1. monoclinic K2Se5 (potassium pentaselenide) (C2/m), (010) surface plane, 12.4 Å film: PET-MAD-S 1.6 (machine-learned potential) surface energy per unit area 0.3 J m⁻²
2. hexagonal ZrPtSi (P63mc), Ni substitutional on Pt (Ni_Pt), 1 in 12: r²SCAN unit-cell parameter a 4.205 Å, lattice parameter c 6.679 Å, average distance from the dopant site to its 7 nearest neighbors 2.550 Å, volume change per atom -0.881 %